Calculated properties

Crystal & Symmetry & Case & Method & Remark & Result \\
\hline
an isolated pair of neutral Rh atoms & - & lowest electronic state found, spin-unrestricted & scalar-relativistic r2SCAN & spin-contaminated, so the true ground state's may differ & number of excess majority-spin electrons at a distance of 0.6 Å 2 \\
amorphous Si$_{3}$N$_{4}$ surface with 4.3 NH$_{2}$ nm⁻² and 4.3 NH nm⁻² & - & reaction [C4H11O3Si]* + Ru(tmm)(CO)3 → [C4H11O3Si]Ru(tmm)(CO)2* + CO (Ru(tmm)(CO)3 = tricarbonyl(trimethylenemethane)ruthenium) at a full inhibitor layer of butyltrihydroxysilane (bound by Si(nBu)(OH)3 + NH2* → SiC4H11O3* + NH3; 3.4 per nm²), 1.16 nm² cell, gas at 10 Pa & transition-state theory on optB88-vdW//r2SCAN+rVV10 & not checked against measurements; its edge-sharing tetrahedra may be unusually reactive; one patch of a glass that a learned potential made; the slab has a lower form; with estimated vibrations & log10 of the net rate per site in s⁻¹ at 150 °C, for this reaction in the absence of competing ones -15.7; log10 of the net rate per site in s⁻¹ at 250 °C, for this reaction in the absence of competing ones -12.8; log10 of the net rate per site in s⁻¹ at 350 °C, for this reaction in the absence of competing ones -10.7 \\
bare monoclinic HfO2(-111) & - & reaction Hf* + 2 BF3(g) → [2 B in Hf's place, with 2 F adsorbed]* + HfF4(g) at a top Hf atom (originally bonded to 6 O), 1.31 nm² cell & RPBE//r2SCAN+rVV10 & not checked against measurements & reaction energy of the conversion -1.45 eV \\
one Pb atom on free-standing graphene with a divacancy & - & at its deepest site & r2SCAN+rVV10 & - & distance of the atom from the monolayer mid-plane 1.53 angstrom; Bader partial charge of lead 0.85 e; Hirshfeld-partitioned spin magnetization on Pb 0.00 Bohr magnetons; total magnetisation 0 Bohr magnetons; nearest-neighbor Pb–C distance 2.38 angstrom \\
α-Al$_{2}$O$_{3}$ & - & Zr substituting for Al, in its lowest form at each charge & r2SCAN meta-GGA & not checked against measurements & relaxation volume for q = -1, E$_{F}$ at the VBM 14.6 Å^3; Ω$_{rel}$ for q = -1 with E$_{F}$ at the conduction-band minimum 6.7 Å^3 \\
the gas-phase dissociative ionization e⁻ + InF(NH2)2 → In(NH2)2⁺ + F + 2 e⁻ & - & - & CCSD(T)//ωB97X-D3(BJ) & not checked against measurements & thermochemical reaction threshold ΔE(0 K) 11.64 eV \\
gas-phase reaction GeCl3(NMe2) → GeCl2(NMe2) + Cl & - & - & a collision-limit estimate on PBE0-D3(BJ) & not checked against measurements & maximum possible log10 k∞ at 200 °C, k∞ in s⁻¹ -22.2; maximum possible log10 k∞ at 300 °C, k∞ in s⁻¹ -15.3; maximum possible log10 k∞ at 400 °C, k∞ in s⁻¹ -10.5 \\
amorphous InGaZnO_x (In/Ga/Zn molar ratio 3/2/1) & - & O atom (bonded to 2 In, 1 Ga and 1 Zn at 2.03 to 2.24 Å), defect-free, quenched sample 2 & r2SCAN meta-GGA & such values missed their lab check; a learned potential made the glass & ¹⁷O quadrupole coupling C_Q (eQV_zz/h) 3.01 MHz; asymmetry η$_{Q}$ of the quadrupole coupling tensor 0.47 \\
thermal ALD of Rh on Rh(111) from RhH(CO)4, then O2, then H2 & - & doses: 10 Pa for 2 s then 100 Pa for 10 s then 100 Pa for 10 s, with 5 s purges & a mean-field microkinetic model on optB88-vdW//rev-vdW-DF2 (worse than guessing on published processes) & this model missed its lab check; the model has no sink for the precursor's carbon, so any that stays limits growth & T$_{min}$ of the ALD window (scan range 50–400 °C) 50 °C \\
the reaction N2H4* → 2 NH2* on Mo/N-terminated β-Mo2N(001) & - & - & rev-vdW-DF2 & - & length of the breaking N-N bond at the TS 1.76 angstrom; ν‡ (magnitude of the imaginary frequency, fixed slab) 551 1/cm; transition-state net Bader charge of the adsorbate -0.16 e; ZPE difference between transition state and initial state -0.09 eV \\
gas-phase dissociative ionization e⁻ + RuMeF2 → RuMeF + F⁺ + 2 e⁻ & - & - & r2SCAN-D4//ωB97X-D3(BJ) & not checked against measurements & thermochemical reaction threshold ΔE(0 K) 22.47 eV \\
Ag & Fm$\bar{3}$m, No. 225 & intrinsic-type stacking fault on the (111) plane, under 3% compressive strain along the plane's normal, counting the work against that constant stress & LDA on r2SCAN geometries & not checked against measurements & planar fault energy 39.5 mJ/m² \\
otherwise Cl-covered Ge(001)-2×1 & - & reaction H* + H* → H2(g) (recombinative desorption) at the two atoms of one dimer (Ge-H and Sn-H), 2.56 nm² cell & transition-state theory on RPBE//r2SCAN+rVV10 & r2SCAN+rVV10 missed its lab check on barriers; the surface rearranged as it relaxed & log10 k (k in s⁻¹) at 300 °C 1.1; log10 k (k in s⁻¹) at 400 °C 3.0; log10 k (k in s⁻¹) at 500 °C 4.4 \\
amorphous Ga-Zn oxide (Ga:Zn = 5:1) & - & O atom (bonded to 3 Ga; 3.55 Å from the defect) at an O vacancy holding one H (charge +1; as H on metal; the missing O was bonded to 3 Ga; nearest metals Ga at 1.8 Å, Ga at 2.2 Å, Ga at 2.4 Å, Ga at 3.3 Å and Ga at 3.5 Å) & HSE06 on r2SCAN geometries & such values missed their lab check; a learned potential made the glass & ¹⁷O quadrupole coupling C_Q (eQV_zz/h) 5.50 MHz \\
Ba-doped anatase TiO$_{2}$ with 1 Ba substituting for Ti and 1 oxygen vacancy per 8 formula units & - & lowest arrangement found, stress-free, space group P1, the ideal anatase cell's axes a ≤ b & DFT (PBEsol) & not checked against measurements; the anatase cell is probably only metastable; the anatase cell is partly reconstructed; an anion lies between two sites, so this means little; functionals give different space groups; includes local shifts around the defects & site-averaged Ti polar displacement δ$_{a}$ 0.003 angstrom; site-averaged Ti polar displacement δ$_{b}$ 0.159 angstrom; average Ti polar off-centering along c 0.164 angstrom \\
gas-phase reaction InMe3(PMe3) → InMe3 + PMe3 & - & - & PBE0-D3(BJ) & this method missed its lab check & bond-breaking enthalpy at 298 K 73.3 kJ/mol; ΔS of reaction at T = 298 K and p = 1 bar 152 J/(mol K) \\